| crystal | symmetry | functional | bulk modulus [GPa] |
|---|---|---|---|
| orthorhombic NbNi₄Si₂V₅ | Imma, orthorhombic | DFT (r2SCAN) | 185 |
| monoclinic Ge₂PtRh | P2₁/m, monoclinic | DFT (r2SCAN) | 171 |
| orthorhombic Hf₂O₅Sn | Pca2₁, orthorhombic | DFT (r2SCAN) | 81 |
| tetragonal GeZr₂ | I4/mcm, tetragonal | DFT (PBEsol) | 130 |
| alpha-O₄TeV | - | r²SCAN+D4 | 44 |
| NaBiTe2 | C2/c | r²SCAN+rVV10 | 22 |
| CuNiTe2 | P-3m1 | DFT (r2SCAN) | 91 |
| hexagonal C₄TaW₃ | P6̄m2, hexagonal | DFT (r2SCAN) | 376 |